Simulation summary

Sn3Se2Te (#164), neutral Sn antisite on the Te site, 24-atom cell, chemical potentials of the pure elements | WC (remark: doubtful: it includes the strain energy of another functional's geometry) | formation energy 1.38 eV
rocksalt InN (#225), neutral N vacancy, In-rich limit, 32-atom supercell | MACE-MPA-0 (machine-learned potential) | formation energy 1.42 eV
YAlO3 (#155), neutral Al vacancy, 40-atom cell, chemical potentials of the pure elements | r2SCAN+D3(BJ)-ATM (remark: doubtful: it includes the strain energy of another functional's geometry) | formation energy 10.01 eV
WMoO6 (P4mm), neutral W vacancy, 32-atom cell, from the pure elements | DFT (PBEsol) (remark: doubtful: the cell's symmetry or starting geometry may have kept it from a lower structure) | formation energy 16.32 eV